Within r2SCAN, rhodplumsite (Rh3Pb2S2) ((0001) plane strained biaxially by +1.6%) is found to have a unit cell dimension a of 5.841 Å, a c-axis length of 13.76 Å, a density ρ of 9.649 g cm⁻³, an average nearest-neighbor distance ⟨dNN⟩ of 2.477 Å, a minimum first-shell distance around Rh of 2.315 Å and a largest Rh–ligand distance in the first coordination shell of 2.315 Å. Experimentally, unstrained Rh3Pb2S2 (rhodplumsite, R-3m) has a density of 9.74 g/cm³. Experimentally, unstrained Rh3Pb2S2 (rhombohedral, R-3m) has a = 5.702 Å.